Calculated properties

According to MACE-MPA-0 (machine-learned potential), Sn5PbSe8 in C2/m, No. 12 (remark: doubtful: it includes the strain energy of another functional's geometry) has a mixing energy relative to Sn3Se4 and Pb3Se4 in the R-3m structure of 2.511 meV/atom.